Formula	Space group	Method	Result
trigonal NaMgVCl6	P-31c, No. 163	r2SCAN+U	energy above the convex hull 0.0 meV/atom; crystal density 2.46 g/cc
triclinic Ba2Cu2VF12	P-1, No. 2	r2SCAN+U	minimum V–F interatomic distance 1.79 Å; minimum Cu–F interatomic distance 1.86 Å; minimum Ba–F interatomic distance 2.71 Å
tetragonal MnSnMoO6	P42nm, No. 102	r2SCAN+U	average Bader volume of Mn 8.0 Å³; average Bader volume of Sn 9.8 Å³; average Bader volume of Mo 9.4 Å³; average Bader volume of O 12.3 Å³
Sc2AgAuSn2	Pm	r2SCAN	plasma frequency ω_p 0.47 eV; Fermi velocity v_F (rms) 1.99 ×10⁵ m/s; ρλ 473 ×10⁻¹⁶ Ω m²; lowest free-carrier plasma energy 0.45 eV; ħω_p (max) 0.52 eV; figure of merit ρλ along the optimal transport axis 420 ×10⁻¹⁶ Ω m²
monoclinic Cr2Ru3Ir3	Pm, No. 6	r2SCAN	magnitude of the spin contribution to the chromium magnetic moment in the presence of SOC 2.31 μB; magnitude of the spin contribution to the ruthenium magnetic moment in the presence of SOC 0.72 μB; magnitude of the spin contribution to the iridium magnetic moment in the presence of SOC 0.33 μB; total spin moment (SOC included) 1.63 μB per formula unit
monoclinic Rb2Ag2PdCl6	C2/m, No. 12	r2SCAN+rVV10	effective mass of holes in the b direction 1.7 m_0; hole effective mass along [100] 2.9 m_0; out-of-plane hole effective mass (⊥ ab) 5.6 m_0
tetragonal MgIn2Al	I-4m2, No. 119	r2SCAN	real relative permittivity (n² − k²) at 633 nm -47; imaginary part of the dielectric function at 633 nm 19
monoclinic AgCu2CoF8	C2, No. 5	r2SCAN+U+rVV10	total magnetic moment per atom 0.00 μ_B/atom
tetragonal TiPt12Zn3	P4/mmm, No. 123	r2SCAN	optical reflectivity R at 450 nm 62 %; optical reflectivity R at 550 nm 66 %; optical reflectivity R at 633 nm 66 %; optical reflectivity R at 650 nm 66 %
orthorhombic CaTi2O(PO4)2	Pnma, No. 62	r2SCAN+U	occupation n_3d per Ti atom 2.1; centroid of the occupied Ti 3d PDOS (E_VBM = 0) -3.64 eV; occupation n_3p per P atom 1.0; centroid of the occupied P 3p PDOS (E_VBM = 0) -8.12 eV; occupation n_2p per O atom 5.1; centroid of the occupied O 2p PDOS (E_VBM = 0) -5.71 eV
A-site-ordered perovskite YCu3Mn4O12	Im-3	r2SCAN+U	optical reflectivity R at 450 nm 28 %; optical reflectivity R at 550 nm 22 %; optical reflectivity R at 633 nm 24 %; optical reflectivity R at 650 nm 25 %
orthorhombic RuIr2	Immm, No. 71	HSE06	theoretical electronic band gap 0.00 eV